DFT results

- amorphous oxide of Ga and Zn in the atomic ratio 5:1, Ga atom (bonded to 4 O at 1.77 to 1.88 Å), no defects, quench #7: LAK on r2SCAN geometries (remark: such values missed their lab check; a learned potential made the glass) nuclear quadrupole coupling constant C_Q of ⁷¹Ga -21.0 MHz
- amorphous In-Ga-Zn oxide (In:Ga:Zn = 1:4:1), Ga atom (bonded to 4 O at 1.83 to 1.89 Å) (the lower in coupling of 2 such), defect-free, quenched sample 4: LAK on r2SCAN geometries (remark: such values missed their lab check; a learned potential made the glass) nuclear quadrupole coupling constant C_Q of ⁷¹Ga 12.0 MHz
- amorphous oxide of In and Ga in the atomic ratio 1:2, Ga atom (bonded to 4 O; 2.79 Å from the defect) at an O vacancy (charge 0; the missing O was bonded to 3 Ga; nearest metals Ga at 1.5 Å, In at 2.2 Å, Ga at 2.8 Å, Ga at 2.9 Å and Ga at 3.4 Å): LAK on r2SCAN geometries (remark: such values missed their lab check; a learned potential made the glass) nuclear quadrupole coupling constant C_Q of ⁷¹Ga 13.2 MHz
- amorphous oxide of Ga and Zn in the atomic ratio 2:1, Ga atom (bonded to 6 O; to 5 O without the defect; 2.37 Å from the defect) at interstitial H (charge -1; as a hydroxyl; nearest metals Zn at 2.3 Å, Ga at 2.4 Å, Zn at 2.9 Å, Ga at 2.9 Å and Ga at 3.1 Å): DFT (r2SCAN) (remark: such values missed their lab check; a learned potential made the glass; metals trap two of the electrons; includes a lasting rearrangement of the glass) nuclear quadrupole coupling constant C_Q of ⁷¹Ga -6.1 MHz, η_Q 0.89
- am-Ga2O3, Ga atom (bonded to 5 O; 1.99 Å from the defect) at an O vacancy (charge +2; the missing O was bonded to 3 Ga; nearest metals Ga at 1.4 Å, Ga at 2.0 Å, Ga at 2.3 Å, Ga at 2.7 Å and Ga at 3.3 Å): DFT (r2SCAN) (remark: such values missed their lab check; a learned potential made the glass) nuclear quadrupole coupling constant C_Q of ⁷¹Ga -16.2 MHz, η_Q 0.67
- amorphous oxide of In and Ga in the atomic ratio 1:5, Ga atom (bonded to 5 O at 1.88 to 2.00 Å) (the higher in coupling of 2 such), no defects, quench #4: r2SCAN with semicore states (remark: such values missed their lab check; a learned potential made the glass) nuclear quadrupole coupling constant C_Q of ⁷¹Ga 9.5 MHz
- non-crystalline InGaZnO4 formed by cooling at 270 kelvin per picosecond, Ga atom (neighbours O at 1.88, 1.88, 1.92 and 2.05 Å; H at 1.68 Å; nearest metal Zn at 3.12 Å; 1.68 Å from the defect) at an O vacancy with one H 2.3 Å away (charge -1; as H on metal; the missing O was bonded to 2 In and 2 Zn; the metals nearest to the vacant site are Zn at 1.6 Å, In at 1.8 Å, Zn at 1.9 Å, In at 2.3 Å and Ga at 3.4 Å): HSE06 on r2SCAN geometries (remark: such values missed their lab check; a learned potential made the glass; it may ionize in a larger cell; metals trap two of the electrons, and in HSE06 such forms are almost never as stable as charge +1) nuclear quadrupole coupling constant C_Q of ⁷¹Ga 19.7 MHz, η_Q 0.36
- amorphous Ga-Zn oxide (Ga:Zn = 1:1), Ga atom (bonded to 4 O at 1.81 to 1.89 Å) (the lower in coupling of 2 such), defect-free, quenched sample 6: LAK on r2SCAN geometries (remark: such values missed their lab check; a learned potential made the glass) nuclear quadrupole coupling constant C_Q of ⁷¹Ga -20.7 MHz
- amorphous In-Ga-Zn oxide (In:Ga:Zn = 1:3:6), Ga atom (bonded to 4 O; 3.39 Å from the defect) at an O vacancy holding two H (charge +2; as one H on metal and a hydroxyl; the missing O was bonded to 1 Ga and 3 Zn; nearest metals Ga at 1.6 Å, Zn at 2.1 Å, Zn at 2.1 Å, Zn at 2.6 Å and In at 3.4 Å): DFT (r2SCAN) (remark: such values missed their lab check; a learned potential made the glass) nuclear quadrupole coupling constant C_Q of ⁷¹Ga -19.2 MHz, η_Q 0.88
- amorphous oxide of In and Ga in the atomic ratio 1:1, Ga atom (bonded to 4 O; 3.96 Å from the defect) at interstitial H (charge +1; as a hydroxyl; nearest metals Ga at 2.4 Å, Ga at 2.7 Å, In at 2.8 Å, In at 2.8 Å and In at 2.8 Å): HSE06 on r2SCAN geometries (remark: such values missed their lab check; a learned potential made the glass) nuclear quadrupole coupling constant C_Q of ⁷¹Ga -26.9 MHz
- amorphous oxide of In and Ga in the atomic ratio 2:1, Ga atom (bonded to 4 O; 3.66 Å from the defect) at an O vacancy (charge 0; the missing O was bonded to 1 In and 2 Ga; nearest metals Ga at 1.7 Å, Ga at 2.0 Å, In at 2.4 Å, In at 2.9 Å and Ga at 3.7 Å): LAK on r2SCAN geometries (remark: such values missed their lab check; a learned potential made the glass; it may ionize in a larger cell) nuclear quadrupole coupling constant C_Q of ⁷¹Ga -15.4 MHz
- amorphous In-Ga-Zn-O (In:Ga:Zn = 2:3:1), Ga atom (bonded to 4 O; 2.32 Å from the defect) at interstitial H (charge -1; as a hydroxyl; nearest metals Ga at 2.3 Å, Ga at 2.4 Å, In at 2.7 Å, In at 2.8 Å and In at 3.0 Å): LAK on r2SCAN geometries (remark: such values missed their lab check; a learned potential made the glass; metals trap two of the electrons, and in HSE06 such forms are almost never as stable as charge +1; includes a lasting rearrangement of the glass) nuclear quadrupole coupling constant C_Q of ⁷¹Ga 7.7 MHz
- amorphous In-Ga-Zn-O (In:Ga:Zn = 2:1:3), Ga atom (bonded to 4 O at 1.82 to 1.89 Å) (the lower in coupling of 2 such), no defects, quench #3: r2SCAN with semicore states (remark: such values missed their lab check; a learned potential made the glass) nuclear quadrupole coupling constant C_Q of ⁷¹Ga -24.0 MHz
- amorphous In-Ga-Zn-O (In:Ga:Zn = 3:2:1), Ga atom (bonded to 4 O; 3.07 Å from the defect) at an O vacancy holding one H (charge -1; as H on metal; the missing O was bonded to 2 In, 1 Ga and 1 Zn; nearest metals Ga at 2.1 Å, In at 2.1 Å, Zn at 2.5 Å, In at 2.5 Å and In at 3.6 Å): DFT (r2SCAN) (remark: such values missed their lab check; a learned potential made the glass; metals trap two of the electrons, and in HSE06 such forms are almost never as stable as charge +1; includes a lasting rearrangement of the glass) nuclear quadrupole coupling constant C_Q of ⁷¹Ga -11.7 MHz, η_Q 0.85